Calculated properties

α-cristobalite SiO2(101) with 4.9 single silanols per nm², reaction O-Si(SiCl3)Cl2* + H2 → O-SiH(SiCl3)Cl* + HCl (co-reactant's ligand exchange; following O-H* + Si2Cl6 → O-Si(SiCl3)Cl2* + HCl; the grafted Si is bonded to one O of the surface; SiCl3 = trichlorosilyl), 1.63 nm² cell; transition-state theory on RPBE//r²SCAN+rVV10 (remark: r2SCAN+rVV10 missed its lab check on barriers); log10(r/s⁻¹) per free site from the gas at 1 Torr and 100 °C -25.8; log10(r/s⁻¹) per free site from the gas at 1 Torr and 200 °C -19.5; log10(r/s⁻¹) per free site from the gas at 1 Torr and 300 °C -15.4; log10(r/s⁻¹) per free site from the gas at 1 Torr and 400 °C -12.6
H-terminated diamond(111), reaction SiH3(g) + H* → SiH4(g) (abstraction by a radical) at a surface C atom, 0.88 nm² cell; transition-state theory on HSE06-D3(BJ)//r²SCAN+rVV10 with a CCSD(T) cluster correction (remark: r2SCAN+rVV10 missed its lab check on barriers); log10(rate/s⁻¹) per free site from the gas at 1 Torr, 700 °C 1.5; log10(rate/s⁻¹) per free site from the gas at 1 Torr, 900 °C 2.1; log10(rate/s⁻¹) per free site from the gas at 1 Torr, 1100 °C 2.6